DFT results

r2SCAN+rVV10 predicts that Hf0.5Zr0.5O2:(Ga,Nb) in the polar Pca2₁ phase, on 12.5% and 12.5% of cation sites respectively (zero stress, single Hf12Zr12Ga4Nb4O64 SQS cell, homogeneous polarization switching with polar and spacer layers interchanged) (remark: this method missed its lab check; another path to the same state is lower; real films switch at far lower fields) has an intrinsic coercive field from the maximum slope of the switching path, forward of 6.0 MV/cm and a backward intrinsic coercive field (maximum-slope estimate from the switching path) of 5.6 MV/cm. r2SCAN ΔSCF on r2SCAN+rVV10 geometries gives an In atom (in ClIn; bonded to Cl, and to 2 Ru of the surface) of reacted InCl3 (split into ClIn (on Ru) and 2 × Cl (on Al and Ru)) on bare RuAl (110) substrate (adsorption density 1.00 nm⁻²) (remark: not checked against measurements; other products may be lower) a ΔEB(In 3d5/2) relative to In bound to 3 Cl in InCl3(g), with the adsorbate-free work function φ added to the Fermi-referenced EB of -4.75 eV, an In 3d5/2 binding-energy shift excluding final-state relaxation, with the pre-adsorption surface work function added (reference: In bonded to 3 Cl in gas-phase InCl3) of -1.52 eV and an In 3d5/2 binding-energy shift due to final-state effects, relative to indium bonded to 3 chlorine atoms in gaseous InCl3, after adding the work function of the surface without adsorbates of -3.23 eV. RPBE//r2SCAN+rVV10 gives the reaction Sr* + 2 F* + 2 Sn(acac)2(g) → Sr vacancy + Sr(acac)2(g) + 2 SnF(acac)(g) at a top Sr atom (originally bonded to 7 F) on SrF2(111) (1.29 nm² cell) (remark: r2SCAN+rVV10 missed its lab check on which materials etch) an overall energy of reaction per atom etched of 3.21 eV. HSE06 on r2SCAN geometries predicts that an O atom (bonded to 3 In and 1 Ga; 3.33 Å from the defect) at an O vacancy (charge 0; the missing O was bonded to 3 In; nearest metals In at 1.8 Å, In at 2.3 Å, In at 2.3 Å, Ga at 3.6 Å and Zn at 3.6 Å) in amorphous InGaZnO4 of low density (5.53 g/cm³) (remark: such values missed their lab check; a learned potential made the glass) has a ¹⁷O quadrupolar coupling constant C_Q of -3.26 MHz.